ordered W0.25Mo0.75O3 in Pm, #6, +1.2% isotropic strain within the (001) plane; rVV10; volume 13.0 Å3/atom
SiGe in Pmma; GFN1-xTB (tight binding); softest optical mode frequency at q = 0 (negative if unstable) 83.38 cm⁻¹
Cd8SSe4Te3 in P3m1, -0.5% biaxial strain in the (0001) plane; PET-OMAD-S (machine-learned potential); volume 29.7 Å3/atom
Zn2GeSiN4 in Pc, +3% biaxial strain in the (010) plane, other dimensions held; DFT (PBEsol); electron effective mass 0.23 m0
cinnabar-type CdTe in P3121, +1.5% biaxial strain in the (10-10) plane; DFT (PBE); cell length c 10.59 Å; calculated density 6.148 g/cm^3; ⟨dNN⟩ 2.895 Å; shortest Te–neighbor distance in the first coordination shell 2.894 Å; maximum first-shell Te–neighbour separation r_max 2.914 Å; relative change in the (10-10) interplanar spacing -1.473 %; vs observed: unstrained CdTe (zincblende, F-43m): density = 5.8 g/cm³ (300 K)
AlInN5Sc3 in Cm, #8, +2.4% isotropic strain within the (100) plane; DFT (r2SCAN); maximum first-shell N–neighbour separation r_max 2.438 Å; relative change in the (100) interplanar spacing -1.184 %
Li2S4SnSr in I-42m, #121, +2.4% [100] uniaxial strain, lateral dimensions fixed; DFT (PBEsol); static εr 11.2
MoNbSe2Te2, atomically thin sheet; LDA (VWN); electronic density of states near the Fermi level (within about 0.2 eV) 0.462 states/eV per atom
tungsten disulfide (WS2), atomically thin sheet, ε = +1% along the shortest lattice translation, zero transverse strain; Stillinger-Weber (force field) (remark: without LO-TO splitting); highest Γ-point phonon frequency 486 cm⁻¹
HfPtS4 in P2/m, #10, uniaxial [001] strain of -1.6%; HSE06@PBE; calculated lowest direct band-gap energy E_dir 1.719 eV
Al4As3Sb in R3m, at 8 GPa; GFN1-xTB (tight binding); volume 20.6 Å3/atom
ilmenite-type ZnSnO3 in R-3, +3% biaxial strain in the (0001) plane; PET-OMat-S (machine-learned potential); strain-induced change in total energy 20.56 meV per atom; direction-averaged in-plane stress σip (positive for tension) 9.008 GPa
C2Co3Fe3Mg2 in P-4m2, #115; MACE-MPA-0 (machine-learned potential); softest optical mode frequency at q = 0 (negative if unstable) 94.57 cm⁻¹
Ga4Te3Se in P3m1, +2.25% biaxial strain in the (0001) plane; PBE+D3(BJ); a-axis lattice constant 4.097 Å; cell length c 16.23 Å; calculated density 5.214 g/cm^3; ⟨dNN⟩ 2.556 Å; shortest Te–neighbor distance in the first coordination shell 2.683 Å; maximum first-shell Te–neighbour separation r_max 2.687 Å
HfSe8Sn3 in P-4m2, #115; DFT (PBEsol); volume 25.6 Å3/atom
Fe2VAs3 in Pm; DFT (PBE); a-axis lattice constant 5.589 Å; b-axis lattice constant 3.335 Å; cell length c 18.39 Å; ∠(a, c) of the conventional cell 90.10 deg